Calculated properties

* silver indium disulfide (AgInS2) (Pna21): DFT (r2SCAN) hole polaron mass 1.1 m_e
* Nb12IrIn3 (Pmmm), 193Ir Mössbauer spectrum: DFT (r2SCAN) quadrupole splitting (Ir) 0.41 mm/s, field gradient Vzz (Ir) 2.68 ×10²¹ V/m², field gradient's asymmetry (Ir) 0.08
* In0.25Ga0.75P0.375Sb0.625/AlPSb (Sb fraction 0.5625) interface, pseudomorphic on InP(001): HSE06+SOC electron barrier from the first layer into the second 0.081 eV, theoretical first layer's gap 0.811 eV
* Ir(111) on berlinite-structured AlPO4(10−12): r2SCAN+rVV10 (remark: this method failed a lab check: a work of adhesion's change between two substrates) work of separation 0.86 J/m², work of adhesion (at most twice the metal's surface energy) 0.86 J/m², contact angle 136 degrees
* Ba2Ag2HfSe5 (C2/m), holes: r2SCAN+SOC (remark: The undoped crystal's own electrons and holes change the coefficient by 10 μV/K or more up to 10¹⁸ per cm³ at 600 K and up to 10¹⁹ at 900 K, and the second set's often at heavier doping and lower temperature too. Those values, of which some even have their sign reversed, hang on the gap, and on giving electrons and holes the same relaxation time. r2SCAN usually makes a gap too narrow. HSE06 gives these bands a gap of 0.85 eV) highest power factor over relaxation time (with a coefficient of at least 100 microvolt per K, 900 K) 16 ×10¹⁰ W/(m K² s)
* La(SeO4)F (C2/m): DFT (r2SCAN) rms displacement at 298 K (O, a) 0.136 Å, rms displacement at 298 K (O, b) 0.160 Å, rms displacement at 298 K (O, c) 0.121 Å, rms displacement at 298 K (F, a) 0.105 Å, rms displacement at 298 K (F, b) 0.269 Å, rms displacement at 298 K (F, c) 0.101 Å
* CaIrBi2 (P4/nmm): r2SCAN+rVV10 quadrupole coupling size (Ir) 125 MHz, highest NQR line (Ir) 62.6 MHz
* Y2Cr2Ni15 (R-3m): DFT (r2SCAN) magnetic moment 0.3 μB per atom
* stannite copper cadmium tin sulphide, V_Sn× center, Sn-rich: DFT (r2SCAN) (remark: ends as Cu on Sn's site beside a vacancy of Cu) formation energy 2.4 eV
* Mn2IrS4 (P4122): DFT (r2SCAN) field gradient Vzz (Ir) -6.11 ×10²¹ V/m², field gradient's asymmetry (Ir) 0.39, quadrupole coupling size (Ir) 121 MHz, highest NQR line (Ir) 61.8 MHz
* Mg3Ir2PtIn3 (P-62m): DFT (r2SCAN) field gradient Vzz (Ir) 7.71 ×10²¹ V/m², field gradient's asymmetry (Ir) 0.00
* Co5Si (P4/mmm): r2SCAN+SOC orbital moments (spins along c, Si) -0.002 μB, orbital moments (spins along a, Si) -0.003 μB
* VRh2Ir (Cmcm): DFT (r2SCAN) field gradient Vzz (Ir) 7.51 ×10²¹ V/m², field gradient's asymmetry (Ir) 0.97, quadrupole coupling size (Ir) 148 MHz, highest NQR line (Ir) 84.9 MHz
* cubic CuI(110) on trigonal SiO2(01-11): r2SCAN+rVV10 work of separation 0.14 J/m², shortest distance across 3.36 Å, interface dipole 0.01 eV
* Ag2GeSeS2 (Cmc21): GW (G0W0 from r2SCAN) theoretical band gap 1.6 eV
* zinc blende Ge0.5Si0.5, Pd_Ge center: hybrid DFT (HSE06) transition level above valence band (0/-1) 0.76 eV, transition level below conduction band (0/-1) 0.34 eV
* Nb2FePtSn2 (I-42d): HSE06+SOC undoped conductivity over relaxation time (600 K) 0.00044 ×10¹⁸ per Ω m s, undoped conductivity over relaxation time (900 K) 0.023 ×10¹⁸ per Ω m s
* Ra2BiF8 (Imm2): hybrid DFT (HSE06) theoretical band gap 1.5 eV
* lithium triniobate (LiNb3O8) (Cmcm): DFT (r2SCAN) electron polaron mass 3.0 m_e
* PdIrSbO6 (P-31c): DFT (r2SCAN) field gradient Vzz (Ir) 3.31 ×10²¹ V/m², field gradient's asymmetry (Ir) 0.00, quadrupole coupling size (Ir) 65.2 MHz, highest NQR line (Ir) 32.6 MHz
* In2Ti2O7 (C2/m), Nb_Ti center: r2SCAN with HSE06 band edges (remark: further charges may be stable) transition level below conduction band (+1/0) 0.73 eV
* AgRhGeS4 (Imma): HSE06+SOC undoped Seebeck coefficient with scattering by density of states (900 K) -822 μV/K
* stannic sulfide (SnS2) (R-3m), free holes: HSE06+SOC highest power factor over relaxation time (300 K) 46 ×10¹⁰ W/(m K² s), highest power factor over relaxation time (600 K) 83 ×10¹⁰ W/(m K² s), highest power factor over relaxation time (900 K) 110 ×10¹⁰ W/(m K² s)
* TiVFe (Cmcm): r2SCAN+SOC magnetic anisotropy constant 0.0083 MJ/m³, magnetic anisotropy energy 0.0010 meV per magnetic atom